reaction HCOOH* → HCO* + OH* on Ru(10-15) precovered with 2.4 Me-amd per nm², 1.69 nm² cell, Me-amd: N,N'-dimethylacetamidinate | rev-vdW-DF2 (remark: this method missed its lab check on clean surfaces' barriers; the clean surface's cell may differ in width) | energy of the transition state less that on the clean surface, both relative to the gas: 0.30 eV
reaction Rh(hfac)(CO)<sub>2</sub>* → Rh(CF<sub>3</sub>C(O)CC(CF<sub>3</sub>)O)(CO)<sub>2</sub>* + H* on Rh(211) precovered with 5.6 CO per nm², 1.78 nm² cell, hfac: hexafluoroacetylacetonate | r²SCAN+rVV10//rev-vdW-DF2 (remark: the same calculation in rev-vdW-DF2 missed its lab check on clean surfaces' barriers; the slab's lower magnetic state isn't used; it binds differently on the clean surface) | energy of the transition state less that on the clean surface, both relative to the gas: 1.11 eV
the reaction Ir(CH2CHCH2)(CO)3* → Ir(CH2CHCH2)(CO)2* + CO* on Ir(111) precovered with 3.1 CH2CHCH2 per nm², 1.61 nm² cell | RPBE//rev-vdW-DF2 (remark: the clean surface's value is doubtful; it binds differently on the clean surface) | energy of the transition state less that on the clean surface, both relative to the gas: 2.45 eV
loss of one H atom from adsorbed SiH(CH<sub>3</sub>)<sub>3</sub> to the Mo(110) surface, leaving Si(CH<sub>3</sub>)<sub>3</sub>* and H*, at an iodine precoverage of 5.3 atoms per nm², A = 1.12 nm² | r²SCAN+rVV10//rev-vdW-DF2 (remark: the same calculation in rev-vdW-DF2 missed its lab check on clean surfaces' barriers; the clean surface's value is doubtful; it binds differently on the clean surface) | energy of the transition state less that on the clean surface, both relative to the gas: 0.53 eV